{"compound": "TiBiFe2O6", "space_group": "R3", "system": "-2% biaxial strain in the (11-20) plane", "method": "DFT-PBEsol", "calculated Eg [eV]": 0.00}
{"compound": "TiSnSe4", "system": "ultrathin sheet", "method": "WC", "E_vac − EF [eV]": 5.87}
{"compound": "PdNiSi", "space_group": "P-62m", "system": "-1% biaxial strain in the (11-20) plane", "method": "PET-OMat-S (machine-learned potential)", "atomic volume [Å^3/atom]": 12.6}
{"compound": "W2IrCo5", "space_group": "Amm2", "method": "DFT-r2SCAN", "magnetization M [Bohr magnetons per atom]": 0.39}
{"compound": "cupric oxide", "space_group": "P42/mmc", "method": "DFT-PBE", "lowest zone-centre optic mode frequency (negative when imaginary) [cm⁻¹]": 175.7}
{"compound": "ScZrMn12P7", "space_group": "Pm", "method": "DFT-PBE", "atomic volume [Å^3/atom]": 12.3}
{"compound": "Cu2PbNP", "space_group": "P4/mmm", "system": "at 2 GPa", "method": "WC", "density of electronic states g(E) within roughly 0.2 eV on either side of the Fermi level [states/eV per atom]": 0.556}
{"compound": "SrSeS", "space_group": "Cc", "system": "on the lattice of BaSeS", "method": "MACE-MPA-0 (machine-learned potential)", "remark": "without LO-TO splitting", "highest-frequency Γ mode without LO–TO splitting [cm⁻¹]": 301}
{"compound": "Li2BiAsF12", "space_group": "P-1", "method": "DFT-r2SCAN", "remark": "doubtful", "directionally averaged hole effective mass (harmonic mean) [mₑ]": 8.544}
{"compound": "WMoSe4", "system": "sheet, on the lattice of WMoS4", "method": "optB88-vdW", "directionally averaged hole effective mass (harmonic mean) [mₑ]": 0.648}
{"compound": "SnCdSeTe", "space_group": "Pm", "system": "on the lattice of SnGeSeTe", "method": "DFT (LDA)", "remark": "doubtful", "density of electronic states g(E) within roughly 0.2 eV on either side of the Fermi level [states/eV per atom]": 0.220, "average electron speed at the Fermi level [10⁵ m/s]": 6.360}
{"compound": "ZrTiWSi6", "space_group": "P2", "system": "-1.5% biaxial strain in the (001) plane", "method": "PET-OMAD-S (machine-learned potential)", "atomic volume [Å^3/atom]": 14.0}